Within GFN1-xTB (tight binding), Cu₂HgBr₂I₂ (P1) is found to have a Debye temperature from elastic wave velocities of 138.6 K. Rb₄Br₂IClF₄ (Amm2) was studied in PBEsol, where its Debye temperature from elastic wave velocities equals 154.0 K. WNb₂VC₄ (Pmm2) was studied in PBEsol, where its Debye temperature from elastic wave velocities equals 592.9 K. Within PBEsol, In₂B₂PSb₃ (P3m1) is found to have a Debye temperature from elastic wave velocities of 255.6 K. Within PBEsol, Ga₂AlBSb₄ (R3m) is found to have a Debye temperature from elastic wave velocities of 282.1 K. Within PBEsol, CuGaSTe (I2₁2₁2₁) is found to have a Debye temperature from elastic wave velocities of 276.5 K. YScAu (I4mm) was studied in PBEsol, where its Debye temperature from elastic wave velocities equals 206.4 K. Within vdW-DF-cx, Ba₄PBiO (I4mm) is found to have a Debye temperature from elastic wave velocities of 186.7 K.